Computed values

Calculations on Ta₂Nb₂CN₃(112̄0) (#164) (4.6 Å thin film) with PBEsol yield a workfunction of 4.2 eV.